* cubic CrNaCs$_2$F$_6$ (Fm$\bar{3}$m, #225): r²SCAN+rVV10 calculated energy band gap 3.51 eV
* tetragonal NiFeCaSi$_2$ (I$\bar{4}$m2, #119): DFT-HSE06 calculated energy band gap 0.00 eV
* orthorhombic NiPt$_5$GeSi$_2$ (010) (Amm2, #38), thickness t = 17.3 Å: DFT-HSE06 calculated energy band gap 0.00 eV
* tetragonal In$_2$CuAu$_6$ (001) (P4$_2$/mnm, #136), thickness t = 8.0 Å: HISS calculated energy band gap 0.00 eV